DFT results

Compound	Space group	Case	Theory	Remark	Result	experiment
CsTlBr2	No. 164	-	SCAN	-	hole eff. mass (directional harmonic avg.) 1.566 m_0	-
ScTaInC	P-6m2	-	PBE	-	calculated band gap 0.00 eV	-
VGeSi	No. 22	-	LDA	-	density of states N(E) averaged over approximately E_F ± 0.2 eV 0.590 states/eV per atom	-
InScAlN3	P3m1	-	PBE	-	average volume per atom 13.8 Å³ per atom	-
Pb2ZrTiO6	P4mm	-	r2SCAN+rVV10	-	frequency of the lowest Γ-point optical mode (negative values denote imaginary frequencies) -30.46 cm-1	-
FeNiI4	No. 12	-	rev-vdW-DF2	-	E_f -0.38 eV atom⁻¹	-
SnSiGe	No. 8	-	LDA	doubtful: it includes the strain energy of another functional's geometry	E_f 0.09 eV atom⁻¹	-
InLiO	No. 123	-2.25% equibiaxial strain in (001)	PBEsol	-	strain component in the direction normal to (001) 0.433 %	-
Nb3W3C4	No. 99	at p = 2.5 GPa	r2SCAN	-	lattice constant a 3.116 Å; c 12.48 Å; calculated density 12.03 g/cm³; average distance from each atom to its closest neighbor 2.124 Å; average first-shell bond length around the W site 2.159 Å	-
CrMoN2	No. 156	keeping the WMoN2 lattice	PBEsol	-	average distance from each atom to its closest neighbor 1.966 Å; average of the 4 shortest interatomic distances from the Cr site 1.908 Å	-
RhCo3Al10	P63/mmc	-	PBE	-	net magnetic moment μ 0.00 μ_B/atom	-
ordered In0.5Al0.5N	No. 156	-	PBE	-	frequency of the lowest Γ-point optical mode (negative values denote imaginary frequencies) 144.2 cm-1	-
ordered Cs0.5Rb0.5H	No. 123	-	r2SCAN	-	Debye temperature (elastic) 189.0 K	-
NaSr2LaTi4O12	No. 111	+0.8% equibiaxial strain in (001)	r2SCAN+D3(BJ)	-	energy difference ΔE with respect to the unstrained lattice 1.541 meV atom⁻¹; average in-plane stress (tensile positive) 2.656 GPa	-
CoMnAs2	No. 31	at p = 12 GPa	PBEsol	-	density of states N(E) averaged over approximately E_F ± 0.2 eV 0.760 states/eV per atom; spin polarisation of the electronic states near the Fermi level -61.33 %; maximum atom-resolved spin moment 1.076 μB	-
BaSrTi2O6	No. 123	under uniaxial strain of +0.75% in the [001] direction	PET-OMAD-S (machine-learned potential)	-	frequency of the lowest Γ-point optical mode (negative values denote imaginary frequencies) -173.3 cm-1	-
WSTe	No. 187	-	PBE+D3(BJ)	-	calculated density 9.304 g/cm³; average distance from each atom to its closest neighbor 2.569 Å; lattice constant a 3.308 Å; c 12.94 Å; average of the 6 shortest interatomic distances from the W site 2.569 Å	-
W2S3Te	P3m1	-	PBE+D3(BJ)	-	calculated smallest direct gap 1.092 eV	-
β-Si3N4	No. 176	+0.5% equibiaxial strain in (0001)	GFN1-xTB (tight binding)	-	energy difference ΔE with respect to the unstrained lattice 0.725 meV atom⁻¹; average in-plane stress (tensile positive) 2.040 GPa	-
LiLaV3O8	No. 143	-	PBE+U	-	average volume per atom 12.3 Å³ per atom	-
LuBi2	Cmce	-	MACE-MPA-0 (machine-learned potential)	-	incompressibility 53 GPa	-
RuRhAl2	No. 225	-	PBEsol	-	E_f -0.91 eV atom⁻¹	-
Ti3Ta2Pt4Cu	No. 99	-	PBEsol	-	density of states N(E) averaged over approximately E_F ± 0.2 eV 0.944 states/eV per atom	-
Nb2O5	No. 25	-	PBE	-	maximum first-shell O–neighbour separation r_max 2.139 Å	-
Pb3ZrTi2O9	No. 25	under biaxial strain of +3% in the (010) plane, other dimensions fixed	GLLB-SC	-	hole eff. mass (directional harmonic avg.) 0.689 m_0	-
VTe2	-	sheet	PBEsol	doubtful	density of states N(E) averaged over approximately E_F ± 0.2 eV 0.811 states/eV per atom; spin polarisation of the electronic states near the Fermi level -17.01 %	-
Al3PAs2	P3m1	+2.4% biaxial strain in the (0001) plane, other dimensions held	r2SCAN	-	calculated smallest direct gap 2.335 eV	-
K2LuAgI6	No. 225	-	PBEsol	-	average electron effective mass 0.22 m_0	-
Pd2Ni3	No. 71	opposite spins on successive (110) layers	PBE	doubtful	density of states N(E) averaged over approximately E_F ± 0.4 eV 1.860 states/eV per atom	-
GaVS4	No. 65	-	PET-OMAD-S (machine-learned potential)	-	frequency of the lowest Γ-point optical mode (negative values denote imaginary frequencies) -85.06 cm-1	-
HfO2	No. 164	-	MACE-MPA-0 (machine-learned potential)	doubtful: it includes the strain energy of another functional's geometry	E_f -3.52 eV atom⁻¹	HfO2 (phase not stated): formation enthalpy -1145.5 kJ/mol
CoNiGe2Si2	No. 166	-	PBEsol	-	average volume per atom 13.7 Å³ per atom	-